Calculated properties

Task: estimate the r²SCAN+rVV10 result for a 3-atom Zn cluster on monolayer MoS2 (lowest flat-lying form).
Answer: shortest Zn-Zn internuclear distance in the cluster 2.62 angstrom, nearest-neighbor distance to a surface S atom 2.87 angstrom, cluster charge by Bader (QTAIM) partitioning 0.43 e, sum of the Hirshfeld spin moments of the cluster atoms 0.0 μB and adhesion energy of the cluster to the support, without cluster relaxation energy (positive = attractive) 0.97 eV